HSEsol+SOC gives RuN2 [Pnnm] a calculated band gap of 0.00 eV.

r²SCAN+D3(BJ) gives Ta<sub>2</sub>WTeS<sub>5</sub> [Cm] (remark: doubtful: the cell and its end members may not have kept one structure) an energy of mixing from Ta2WTe6 and Ta2WS6 in the C2/m structure of -0.619 meV/atom.

HSE06 hybrid DFT gives the (311) surface of La3Sb [Pm-3m] (8.9 Å film) a density of states within about 0.2 eV of the Fermi level of 0.962 states/eV per atom.

rVV10 predicts that Ac<sub>2</sub>SiBr<sub>2</sub> [P-3m1] has a shear modulus (Hill average) of 15.78 GPa, a Young's modulus (Hill average) of 39.94 GPa, an elastic constant C11 of 65.50 GPa, an elastic constant C12 of 24.08 GPa and an elastic constant C13 of 20.97 GPa.

DFT (PBEsol) gives a (10-10) thin film of HfZr<sub>2</sub>C<sub>3</sub> (roughly 11 Å in thickness, a {211} face of the cubic parent, outermost carbon substituted with boron) a mean distance to the nearest neighbour of 2.244 Å, a height between the outermost atoms of 11.50 Å and a distance from a replaced site to the nearest atom of the rest of the film of 2.316 Å.

HSE06 hybrid DFT predicts that Ca<sub>3</sub>Au<sub>2</sub>Zn<sub>2</sub>Sb<sub>4</sub> [P-3m1] has a density of states within about 0.4 eV of the Fermi level of 0.098 states/eV per atom.

AM05 gives the (10-10) facet of La<sub>3</sub>In<sub>2</sub>Ge [P-3m1] (4.7 Å slab) (remark: doubtful: it includes the strain energy of another functional's geometry) a surface energy of 0.99 J/m2.

Hartree-Fock gives P<sub>O</sub> (site 1 of 2) in Rh2O3(II)-type aluminum oxide (substitution level 1/24) a net spin moment of the cell of 1 μB and a largest spin moment on one atom of 0.347 μB.

PBEsol+DMFT predicts that Zr2Pt3PdSi4 [P-4m2] has a largest lasting moment of a d shell in the paramagnet of 0.033 μB and a largest instantaneous moment of a d shell of 0.781 μB.

HSE06 hybrid DFT predicts that neutral Mg<sub>Sr</sub> in SrMg<sub>5</sub>Bi<sub>4</sub> [P-3m1] (periodic cell with 40 atoms) has a calculated widest gap near the Fermi level of 0.298 eV and a calculated gap between filled and empty levels of 0.298 eV.

HSE06 hybrid DFT gives neutral V<sub>Se</sub> (site 4 of 7) in CdZn<sub>6</sub>Se<sub>7</sub> [R3m] (42-atom cell, μ<sub>i</sub> = μ<sub>i</sub>(pure element)) (remark: doubtful: it includes the strain energy of another functional's geometry) a defect formation energy of 3.68 eV.

r2SCAN meta-GGA gives Ta substituting for Ti in Ti2VMo2 [R-3m] (1 in 14) a density of states within about 0.4 eV of the Fermi level of 1.143 states/eV per atom.

HSE06 hybrid DFT gives the (100) facet of Mg<sub>4</sub>ScSe<sub>5</sub> [I4/mmm] (3.8 Å slab) a work function of 3.09 eV.

LDA (VWN) gives the (10-10) facet of AuAg [P-3m1] (9.9 Å slab) a density of states within about 0.2 eV of the Fermi level of 0.294 states/eV per atom.

DFT (PBEsol) gives Hg substituting for Zn (site 4 of 4) in MgZn2O3 [Pm] (1 in 16) a substitution energy of 2.69 eV.

HSE06 hybrid DFT gives Ru<sub>4</sub>CoIr<sub>7</sub> [C2] (remark: doubtful: it includes the strain energy of another functional's geometry) an energy of formation of 0.07 eV/atom.